First-principles data

| Formula | Space group | System | Method | Remark | Static dielectric constant | measured |
|---|---|---|---|---|---|---|
| rhombohedral Al5 As4 In2 P3 | R3m | under biaxial strain of +1% in the (0001) plane | r²SCAN | - | 11 | - |
| trigonal Ag2 Li1 Rb1 Te2 | P-3m1 | - | GGA-PBEsol | doubtful | 14 | - |
| orthorhombic K2 Pt1 S2 | Immm | (010)-plane biaxial strain: +3%, cell clamped out of plane | GGA-PBEsol | - | 11 | - |
| tetragonal C5 Si4 Sn1 | I-4m2 | - | GGA-PBEsol | doubtful | 11 | - |
| orthorhombic Br5 Cs1 Mg1 Rb2 | Immm | under biaxial strain of -1.5% in the (100) plane | r²SCAN | - | 6 | - |
| tetragonal As1 Ba2 K2 P1 | P-4m2 | - | r²SCAN | - | 10 | - |
| orthorhombic YAlO<sub>3</sub> | - | - | r2SCAN+D3(BJ) | - | 16 | static permittivity 16 (300 K, at 10 GHz) |
| Cs2SI4 | I4/mmm | - | GGA-PBEsol | - | 8 | - |
| alpha-CdP<sub>2</sub> | - | - | r2SCAN+D3(BJ) | - | 10 | - |
| trigonal Ir1 K1 Se2 | P-3m1 | - | GGA-PBEsol | doubtful | 12 | - |
| LaScCN2O2 | P3m1 | - | GGA-PBEsol | - | 20 | - |
| trigonal Br6 Na1 Rb2 Rh1 | P-3m1 | - | r2SCAN+D3(BJ) | - | 6 | - |
| tetragonal Al1 Li1 Se2 | I-42d | - | r²SCAN | - | 7 | - |
| tetragonal Al2 In1 N4 Sc1 | I-4 | - | GGA-PBEsol | - | 11 | - |
| cubic Ca1 La2 O4 | Fd-3m | - | r²SCAN | - | 17 | - |
| tetragonal Ge2 Hf1 O8 Ti1 | I-4 | at 2 GPa | r²SCAN | - | 22 | - |
| tetragonal Al1 Ga1 Se5 | I-4 | - | PBEsol+D3(BJ) | - | 21 | - |
| ilmenite-type ZnTiO3 | R-3 | +2.4% biaxial strain in the (0001) plane | GGA-PBEsol | - | 31 | unstrained ZnTiO3 (R-3): static permittivity 20 (at 1 MHz) |
| tetragonal La1 O2 Te1 Y1 | I4mm | - | r²SCAN | - | 22 | - |
| Al7P4As3 | R3 | - | r²SCAN | - | 10 | - |
| AgTlSnClF5 | P1 | - | r²SCAN | - | 8 | - |
| rhombohedral Ag1 Ca1 Cl6 Na1 Pb1 | R3 | - | GGA-PBEsol | - | 10 | - |
| tetragonal As1 Ba1 Br1 Mg1 | P4/nmm | under biaxial strain of +1% in the (110) plane | r²SCAN | - | 18 | - |
| SbInS3 | R3c | - | GGA-PBEsol | doubtful | 35 | - |
| tetragonal Cu2 Mg1 S4 Si1 | I-42m | - | GGA-PBEsol | - | 9 | - |
| cubic double perovskite Ba<sub>2</sub>LuBiO<sub>6</sub> | - | - | r²SCAN | - | 30 | - |
| monoclinic B1 Bi1 Ca1 O4 | C2/m | - | GGA-PBEsol | - | 23 | - |
| tetragonal Ba1 F1 Se2 Y1 | P4/mmm | under biaxial strain of -1% in the (001) plane | GGA-PBEsol | - | 31 | - |
| orthorhombic Be2 Cd3 S1 Te4 | Imm2 | - | GGA-PBEsol | doubtful | 11 | - |
| triclinic Cl1 I3 Rb1 S1 Ta1 | P1 | - | GGA-PBEsol | - | 9 | - |
| A-type Y<sub>2</sub>O<sub>3</sub> | P-3m1 | sheared by +3.6% between the [0001] and [11-20] axes | GGA-PBEsol | - | 20 | Y2O3 (Ia-3): static permittivity 15 (gate dielectric) |
| tetragonal Cs1 Li1 O2 Zn1 | I-4m2 | - | GGA-PBEsol | - | 15 | - |